Simulation summary

| Compound | Space group | Case | Theory | Remark | Surface energy [J/m²] |
|---|---|---|---|---|---|
| NiTiZr2(110) surface | P4mm | 8.7 Å film | PBEsol | - | 1.79 |
| AlHg2AgS4(100) surface | I-42m | 14.4 Å film | LDA | doubtful: it includes the strain energy of another functional's geometry | 0.54 |
| IrB | Pnma | (010) surface, 3.8 Å film | r2SCAN | doubtful: it includes the strain energy of another functional's geometry | 2.21 |
| scandium(III) telluride (Sc2Te3) | R-3 | (11-20) surface, 7.0 Å film | PBEsol | - | 0.58 |
| Pt2YGe(11-20) surface | P63/mmc | 10.8 Å film | r2SCAN+SOC | doubtful: it includes the strain energy of another functional's geometry | 1.38 |
| Mg2Pb2SnS5 | R3m | (11-20) surface, 5.9 Å film | vdW-DF2 | doubtful: it includes the strain energy of another functional's geometry | 0.53 |
| V2FePt3 | Cmmm | (010) surface, 22.6 Å film | PBEsol | not the ground state; doubtful | 2.68 |
| Y7Pd2S2 | Imm2 | (010) surface, 7.4 Å film | PBEsol | - | 1.50 |
| MnY2AsO8(100) surface | I-4m2 | 7.1 Å film | optPBE-vdW | doubtful: it includes the strain energy of another functional's geometry | 0.69 |
| BaPd2Ga | R-3m | (11-20) surface, 4.4 Å film | PET-OMat-S (machine-learned potential) | - | 0.77 |
| Cu2GeS2Se(010) surface | Imm2 | 22.4 Å film | SevenNet-0 (machine-learned potential) | - | 0.27 |
| MgNi4As2 | P42/mnm | (001) surface, 7.3 Å film | r2SCAN | - | 1.52 |
| Bi3Pt2Mg8(100) surface | Cmmm | 13.4 Å film | r2SCAN | doubtful: it includes the strain energy of another functional's geometry | 0.54 |
| In2MgSr3(110) surface | P4/mmm | 8.6 Å film | PET-OMat-S (machine-learned potential) | - | 0.44 |
| AuLiC2(11-20) surface | P-6m2 | 9.4 Å film | PET-OMat-S (machine-learned potential) | - | 0.19 |
| IrV9(100) surface | C2/m | 18.0 Å film | vdW-DF2 | doubtful: it includes the strain energy of another functional's geometry | 2.90 |
| In3Cu2Y3(10-10) surface | P-62m | 19.4 Å film | r2SCAN | - | 1.40 |
| PdRh2Ru(11-20) surface | R-3m | 5.4 Å film | r2SCAN | - | 2.54 |
| Au2La3Si4(010) surface | C2/m | 8.5 Å film | optB88-vdW | doubtful: it includes the strain energy of another functional's geometry | 1.36 |
| CuNiZr4(100) surface | I422 | 6.5 Å film | PBEsol | - | 1.99 |
| Zn3S2Te | P63mc | (10-10) surface, 3.4 Å film | optPBE-vdW | doubtful: it includes the strain energy of another functional's geometry | 0.49 |
| La3ScZn4 | P4/mmm | (110) surface, 12.3 Å film | HSE06 | doubtful: it includes the strain energy of another functional's geometry | 0.83 |
| TaNbN | P-3m1 | (11-20) surface, 9.3 Å film | HSE06 | doubtful: it includes the strain energy of another functional's geometry | 2.86 |
| Mn5Nb4Zr(110) surface | P4/mmm | 4.3 Å film | HSE06 | doubtful: it includes the strain energy of another functional's geometry | 1.48 |
| Zn2Cu2Ca(100) surface | I4/mmm | 4.1 Å film | r2SCAN | - | 0.99 |
| Rb2Pd3S4 | Fddd | (010) surface, 10.7 Å film | LDA | doubtful: it includes the strain energy of another functional's geometry | 0.96 |
| K2CuNbSe4 | Fddd | (100) surface, 7.1 Å film | HISS | doubtful: it includes the strain energy of another functional's geometry | 0.89 |
| Zn3Pd2Ti(110) surface | P4mm | 6.7 Å film | r2SCAN | - | 1.27 |
| Rb4CsBr5(001) surface | I4/mmm | 17.3 Å film | HISS+SOC | doubtful: it includes the strain energy of another functional's geometry | 0.10 |
| AlGaAsSb(010) surface | Cm | 5.3 Å film | r2SCAN+D3(BJ) | - | 0.38 |
| Al2Cs2P2S(110) surface | C2/m | 11.2 Å film | PBEsol | - | 0.39 |
| L21 GaFe2Ti(110) surface | - | 6.1 Å film | PET-OMat-S (machine-learned potential) | - | 2.18 |